Computed values

crystal & system & theory & remark & result \\
\hline
Ru(10-10) (clean surface) & MoCl5 adsorbed on a full inhibitor layer of (dimethylamino)trimethylsilane (bound by SiMe3(NMe2) → SiC5H14N* + ½ H2; 2.2 per nm²), less one molecule per cell,, 10 Pa gas pressure, 0.92 nm² cell & transition-state theory on rev-vdW-DF2//r²SCAN+rVV10 & not checked against measurements; its electronic state is in doubt; r2SCAN+rVV10's magnetism here may be an artefact; the inhibitors move aside, over an unknown barrier; with estimated vibrations & common logarithm of the fraction of sites occupied by the intact molecule at equilibrium at 400 °C, disregarding reactions 0.0 \\
clean (100)-oriented TiN surface & MoCl5 adsorbed on a full inhibitor layer of 1,2-ethanedithiol (bound by ethanedithiol → C2H5S2* + ½ H2; 3.4 per nm²), 10 Pa gas pressure, 1.78 nm² cell & transition-state theory on rev-vdW-DF2//r²SCAN+rVV10 & not checked against measurements; it binds more strongly between the inhibitors; its electronic state is in doubt; the adsorbed precursor is ionized, so this holds only at about one per cell; the reference layer relaxed to a lower form; with estimated vibrations & common logarithm of the fraction of sites occupied by the intact molecule at equilibrium at 400 °C, disregarding reactions -2.7 \\
a-SiO2 slab with 4.1 surface OH per nm² & trimethylgallium adsorbed on a full inhibitor layer of (dimethylamino)trimethylsilane (bound by SiMe3(NMe2) + H* → SiC3H9* + C2H7N; 2.8 per nm²), less one molecule per cell,, 10 Pa gas pressure, 1.45 nm² cell & transition-state theory on rev-vdW-DF2//r²SCAN+rVV10 & not checked against measurements; one patch of a glass that a learned potential made; the slab has a lower form; with estimated vibrations & common logarithm of the fraction of sites occupied by the intact molecule at equilibrium at 250 °C, disregarding reactions -10.5 \\
W(110) (clean surface) & (cyclopentadienyl)tris(dimethylamido)hafnium adsorbed on a full inhibitor layer of butyltrihydroxysilane (bound by Si(nBu)(OH)3 → SiC4H11O3* + ½ H2; 5.4 per nm²), less one molecule per cell,, 10 Pa gas pressure, 1.48 nm² cell & transition-state theory on rev-vdW-DF2//r²SCAN+rVV10 & not checked against measurements; the reference layer relaxed to a lower form; with estimated vibrations & common logarithm of the fraction of sites occupied by the intact molecule at equilibrium at 250 °C, disregarding reactions -9.7 \\
amorphous HfO2 with 6.7 OH per nm² & (cyclopentadienyl)tris(dimethylamido)hafnium adsorbed on a full inhibitor layer of octylphosphonic acid (bound by OctPO3H2 + OH* → PC8H17O3* + H* + H2O; 5.0 per nm²), 1.19 nm² cell, gas at 10 Pa & transition-state theory on rev-vdW-DF2//r²SCAN+rVV10 & not checked against measurements; one patch of a glass that a learned potential made; the reference layer relaxed to a lower form; with estimated vibrations & common logarithm of the fraction of sites occupied by the intact molecule at equilibrium at 250 °C, disregarding reactions -10.6 \\
bare Cu(111) & dicarbonyl(cyclopentadienyl)cobalt adsorbed on a full inhibitor layer of butanethiol (bound by BuSH → C4H9S* + ½ H2; 6.1 per nm²), less one molecule per cell,, 1.48 nm² cell, gas at 10 Pa & transition-state theory on optB88-vdW//r²SCAN+rVV10 & not checked against measurements; with estimated vibrations & common logarithm of the fraction of sites occupied by the intact molecule at equilibrium at 250 °C, disregarding reactions -7.8 \\